Crystal; Case; Functional; Remark; Bader charge of Ir (ground state) [e]; Bader charge of Ir (with the core hole, counting its charge) [e]
(111) surface of iridium with 25% of its fcc hollows occupied by oxygen in a 2×2 superstructure; "surface Ir atom (bonded to 2 H, O and 9 Ir, and to C of the adsorbate; 0.9 Å below the adsorbate-free surface's top heavy atom) beside reacted Ta(NMe2)5 (split into C10H28N5Ta (on Ir and O) and 2 × H (on Ir)), coverage 0.98 per nm²"; r²SCAN on r²SCAN+rVV10 geometries; other products may be lower; 0.38; 0.22